First-principles data

Mg2Rh5GeB2 (P4/mbm, no. 127)
functional: r2SCAN meta-GGA
real part of the relative permittivity at 633 nm: 5.1
imaginary part of the relative permittivity at 633 nm: 17

spinel CdAl2S4 (Fd-3m)
functional: r2SCAN + spin-orbit coupling
VB spin splitting: 0.00 meV
α (VB spin splitting): 0.00 eV Å
energy separation of the spin-split conduction bands: 0.00 meV
spin-splitting parameter α of the conduction band: 0.00 eV Å

CuZnAl4 (I41/amd, no. 141)
functional: r2SCAN meta-GGA
enthalpy of formation: -0.1 eV atom⁻¹

Er5Sb3 (Pnma, no. 62)
functional: r2SCAN+rVV10
remark: 4f levels left out
theoretical band-gap energy: 0.0 eV

RbV2MoO8 (P-1, no. 2)
functional: r2SCAN+U
distance between the nearest vanadium and oxygen atoms: 1.61 Å
distance between the nearest molybdenum and oxygen atoms: 1.89 Å
distance between the nearest rubidium and oxygen atoms: 2.99 Å

Ta2Nb3Ru2 (C2/m, no. 12)
functional: r2SCAN meta-GGA
Fermi-level density of states: 0.51 per eV per atom

CeCo4B4-type LuRh4B4
functional: r2SCAN meta-GGA
intraband plasma frequency: 3.79 eV
RMS Fermi velocity: 3.74 ×10⁵ m/s
bulk resistivity × electron mean free path: 13.9 ×10⁻¹⁶ Ω m²
plasma frequency along the direction where it is lowest: 3.47 eV
largest principal plasma frequency: 3.94 eV
resistivity × MFP along the best axis: 13.3 ×10⁻¹⁶ Ω m²

Ca2Pt3AgZn4 (P-4m2, no. 115)
functional: r2SCAN meta-GGA
rigidity modulus: 22.7 GPa
elastic modulus (E): 63.3 GPa
Poisson's ratio: 0.39
density ρ: 9.21 g/cm3
inverse volume compressibility: 94.3 GPa
A^U: 0.48

Sr2Cu3AuSb4 (P-4m2, no. 115)
functional: r2SCAN meta-GGA
average atomic basin volume of strontium from Bader analysis: 19.7 Å³
average atomic basin volume of copper from Bader analysis: 16.8 Å³
average atomic basin volume of gold from Bader analysis: 25.3 Å³
average atomic basin volume of antimony from Bader analysis: 29.3 Å³

FeSbO4 (Cmmm, no. 65)
functional: r2SCAN+U
effective mass of holes in the a direction: 1.4 mₑ
c-axis hole effective mass: 3.6 mₑ
hole effective mass along the b axis: 5.9 mₑ

K2WCl6 (C2/m, no. 12)
functional: r2SCAN+U+rVV10
electric field gradient Vzz at K: -0.32 ×10²¹ V/m²
K quadrupolar asymmetry parameter ηQ: 0.63
K quadrupolar coupling constant CQ (absolute value): 0.464 MHz
frequency of the uppermost K NQR line: 0.246 MHz
electric field gradient Vzz at W: -27.0 ×10²¹ V/m²
W quadrupolar asymmetry parameter ηQ: 0.83

Ba4RhO6 (I4/mmm, no. 139)
functional: HSE06 hybrid DFT
theoretical band-gap energy: 0.0 eV